First-principles data

Crystal	Functional	Bader charge on the adsorbate (net) [e]	ΔΦ_ads at an area of 1.02 nm² per adsorbate [eV]	Harmonic ν_max of the adsorbate [cm-1]
Ru(0001) with adsorbed cyclo-CH2CH2CH2CHCH2CH2CHCH	rev-vdW-DF2	-0.50	-1.35	2977